CsCl-type RuAl Σ3 (112)[1-10] symmetric tilt boundary with Zn replacing Al, 1.15 solute atoms per nm²
functional: RPBE
remark: not checked against measurements
minimum E_seg with respect to an equivalent bulk RuAl site (negative if bound): -0.28 eV